When bct In is calculated with AM05, the reflectance R at λ = 589 nm is 88.23 %, the optical constant n at 589 nm is 1.159, the absorption index k at 589 nm is 5.891, the optical constant n at 193 nm is 0.118 and the absorption index k at 193 nm is 1.748. Measurements on it find a refractive index of 1.29 (at 600 nm, 298 K).
We ran r2SCAN+D3(BJ) on monoclinic S3 Sb4 Se2 (C2/c) and found that its average nearest-neighbor distance at the 3-coordinate Sb site is 2.595 Å.